optB88-vdW predicts that La6Sc3Pd2Ir10Sb9 (C222) (near pair) (remark: doubtful: it includes the strain energy of another functional's geometry) has a pair binding energy (negative = bound) of -0.052 eV.
DFT-PBEsol predicts that GaPb7S4Te4 (P1) (pair in the far arrangement) (remark: doubtful: the reference from which the result counts may be unsound) has a pair binding energy (negative = bound) of -0.154 eV.
r2SCAN+SOC predicts that Zn10S2TeSe7 (P1) (pair in the far arrangement) (remark: doubtful: it includes the strain energy of another functional's geometry) has a pair binding energy (negative = bound) of -0.035 eV.
MACE-MPA-0 (machine-learned potential) gives Ti4Nb4Mo7Pb (Cmmm) (middle pair) a pair binding energy (negative = bound) of 0.078 eV.
HSE06+D3(BJ) gives Al2In13Ga9Se24 (P3) (pair in the far arrangement) (remark: doubtful: it includes the strain energy of another functional's geometry) a pair binding energy (negative = bound) of -0.079 eV.
MS0 predicts that In4Ga4Te7I (Imma) (pair in the far arrangement) (remark: doubtful: it includes the strain energy of another functional's geometry) has a pair binding energy (negative = bound) of 0.415 eV.
DFT-PBEsol gives Sr2TaNb4CO8 (Fmm2) (middle dopant–dopant configuration) (remark: doubtful) a pair binding energy (negative = bound) of 0.014 eV.
DFT-PBEsol predicts that Cd3Hg2ZnSbSe5 (P1) (middle dopant–dopant configuration) (remark: doubtful) has a pair binding energy (negative = bound) of -0.318 eV.
DFT-r2SCAN gives Fe25Ir2 (R3m) (pair in the far arrangement) (remark: doubtful: it includes the strain energy of another functional's geometry) a pair binding energy (negative = bound) of 1.171 eV.
r2SCAN+D3(BJ) predicts that Hg7BiO8 (Cm) (far pair) (remark: doubtful) has a pair binding energy (negative = bound) of -1.402 eV.
DFT-HSE06 gives Y21Se12Cl2 (P1) (near pair) (remark: doubtful: it includes the strain energy of another functional's geometry) a pair binding energy (negative = bound) of 0.071 eV.
DFT-r2SCAN gives LaY5Ta2O14 (C2/m) (pair in the far arrangement) a pair binding energy (negative = bound) of -0.031 eV.
DFT-r2SCAN predicts that TaIr8Al27 (Cm) (near pair) (remark: doubtful) has a pair binding energy (negative = bound) of 0.020 eV.
CHGNet 0.3.0 (machine-learned potential) predicts that In6SnP4As2Sb (C2) (middle pair) (remark: doubtful: the cell, or its vacuum, may be too small for this result) has a pair binding energy (negative = bound) of -0.028 eV.
TPSS predicts that MoGe5N8 (Pmna) (pair in the far arrangement) (remark: doubtful: it includes the strain energy of another functional's geometry) has a pair binding energy (negative = bound) of -0.395 eV.
DFT-r2SCAN gives Fe11Ni2Co2Pt (Pmmm) (pair in the far arrangement) (remark: doubtful: the reference from which the result counts may be unsound) a pair binding energy (negative = bound) of 0.177 eV.
DFT-PBEsol gives Yb9Si13Ge2 (Cm) (middle dopant–dopant configuration) a pair binding energy (negative = bound) of -0.020 eV.
HSE12s gives Ru4BeSn7 (Cm) (middle dopant–dopant configuration) (remark: doubtful: it includes the strain energy of another functional's geometry) a pair binding energy (negative = bound) of -0.372 eV.
DFT-PBEsol predicts that CaPb7Se8 (P4/mmm) (pair in the far arrangement) has a pair binding energy (negative = bound) of -0.046 eV.
DFT-HSE06 gives Ir3Rh15Al16Ga2 (C2/m) (pair in the far arrangement) (remark: doubtful: it includes the strain energy of another functional's geometry) a pair binding energy (negative = bound) of 0.005 eV.
DFT-r2SCAN gives LuIn8As9 (R3m) (far pair) a pair binding energy (negative = bound) of -0.017 eV.
SevenNet-l3i5 (machine-learned potential) predicts that Y7TaIr6Au2 (Imm2) (pair in the far arrangement) has a pair binding energy (negative = bound) of -0.018 eV.
PET-OMat-S (machine-learned potential) gives Mg12CSe11 (P1) (near pair) a pair binding energy (negative = bound) of 0.508 eV.
DFT-HSE06 predicts that Mg4Sc4Sn4PN11 (P1) (near pair) (remark: doubtful: the reference from which the result counts may be unsound) has a pair binding energy (negative = bound) of 0.103 eV.
DFT-PBEsol gives Ba5CaSi12 (C2/m) (pair in the far arrangement) (remark: doubtful: the result may have an error that comes from the set-up or the analysis) a pair binding energy (negative = bound) of -0.018 eV.
DFT-HSE06 predicts that In3Ga6As8Te (R3m) (pair in the far arrangement) (remark: doubtful: it includes the strain energy of another functional's geometry) has a pair binding energy (negative = bound) of 0.076 eV.
HSE12s predicts that Mo3ScCo8 (P-1) (middle dopant–dopant configuration) (remark: doubtful: it includes the strain energy of another functional's geometry) has a pair binding energy (negative = bound) of -22.66 eV.
DFT-HSE06 gives Sc6Te5BrS6 (Imm2) (middle dopant–dopant configuration) (remark: doubtful: it includes the strain energy of another functional's geometry) a pair binding energy (negative = bound) of -0.021 eV.
PET-OMat-S (machine-learned potential) predicts that SrHf7C8 (P4/mmm) (pair in the far arrangement) has a pair binding energy (negative = bound) of 0.474 eV.
SevenNet-l3i5 (machine-learned potential) gives Ni11AsSi4 (Amm2) (close pair) a pair binding energy (negative = bound) of 0.014 eV.
vdW-DF2 predicts that Na2ZrGe2SO6 (P1) (close pair) (remark: doubtful: it includes the strain energy of another functional's geometry) has a pair binding energy (negative = bound) of 0.337 eV.
PET-OMAD-S (machine-learned potential) predicts that Sr6Ga9Al13Zn2 (P1) (near pair) has a pair binding energy (negative = bound) of -0.110 eV.